Computed values

Task: estimate the DFT (r2SCAN) result for the intermetallic NbW$_{2}$Mo$_{8}$(112) surface (C2/m).
Answer: surface energy 3.08 J/m2

Task: estimate the DFT (r2SCAN) result for the (211) surface plane of scandium cobalt carbide ScCo$_{3}$C (Pm-3m).
Answer: surface energy 2.50 J/m2

Q: What does DFT (r2SCAN) give for the (100) surface plane of beryllium aluminum telluride BeAl$_{2}$Te$_{4}$ (I-4)?
A: The surface energy is 0.44 J/m2.

Q: What does r2SCAN+rVV10 give for the (601) surface plane of silver lead chloride Ag$_{3}$Pb$_{2}$Cl$_{7}$ (Cmc2$_{1}$)?
A: The surface energy is 0.35 J/m2.

Task: estimate the DFT (r2SCAN) result for the (011) surface plane of yttrium gallium oxide Y$_{4}$Ga$_{2}$O (P2$_{1}$/m).
Answer: surface energy 1.10 J/m2

Q: What does DFT (r2SCAN) give for the (101) surface of TiGe2O6 (P42/mnm)?
A: The surface energy is 1.03 J/m2.

Q: What does r2SCAN+rVV10 give for the intermetallic CaNiIn$_{4}$(010) surface (Cmcm) (spin polarization neglected)?
A: The surface energy is 1.00 J/m2.

Q: What does DFT (LDA) give for the intermetallic MoCr$_{3}$(131) surface (Cmcm) (spin polarization neglected)?
A: The surface energy is 3.71 J/m2.

Task: estimate the r2SCAN+rVV10 result for the (111) surface of NbI3Cl (C2/m).
Answer: surface energy 0.15 J/m2

Task: estimate the DFT (r2SCAN) result for the (510) surface plane of calcium bismuth oxide CaBi$_{4}$O$_{9}$ (Cmc2$_{1}$).
Answer: surface energy 0.92 J/m2

Q: What does DFT (r2SCAN) give for the B2 YAl(211) surface?
A: The surface energy is 1.26 J/m2.

Task: estimate the DFT (r2SCAN) result for the intermetallic LiMgAg$_{4}$(001) surface (C2/m).
Answer: surface energy 0.91 J/m2